Calculated properties

When the (100) tetragonal TiHf<sub>4</sub>N<sub>5</sub> surface [I4/m, no. 87] (t<sub>film</sub> = 10.6 Å) is calculated with r²SCAN, the density of states within about 0.2 eV of the Fermi level is 0.382 states/eV per atom.